Calculated properties

At the PBEsol level, the Si_C defect (next to 1 H) in ZnC₄H₂O₄ (C2/c) (sublattice concentration 1/16) shows a substitution energy of 1.6 eV. According to HSE06+D3(BJ), a sheet of VSn₃SSe₇ (Pm) (layer count 2) (remark: doubtful: this k-mesh is coarse for a metal) has an ionization energy of 6.4 eV. At the SevenNet-0 (machine-learned potential) level, the Si_Ga defect (site 3 of 4) in Ga₂AlAsSb₂ (Pm) (sublattice concentration 1/8) shows a substitution energy of 0.8 eV. At the HSE06 level, LiFeCl₄(100) (I4̄) (thickness t = 5.6 Å) shows a magnetic moment of 0.8 μB per atom. At the PET-OMat-S (machine-learned potential) level, the Na_Nb defect in strontium aluminum niobate (Sr₂AlNbO₆) (Fm3̄m) (sublattice concentration 1/4) shows a substitution energy of 11.6 eV. At the HSE12s level, TaVB₄(112̄0) (P6/mmm) (thickness t = 7.6 Å) shows a density of states within about 0.2 eV of the Fermi level of 0.205 states/eV per atom. At the r2SCAN level, the neutral Va_Hf defect (site 2 of 3) in Hf₃TiVN₅ (R3m) (40-atom supercell, referenced to the pure elements) (remark: doubtful) shows a formation energy of 1.0 eV. At the HSE06 level, SnGe₂SeTe₂(010) (Cm) (thickness t = 4.2 Å) shows an electron affinity of 3.7 eV.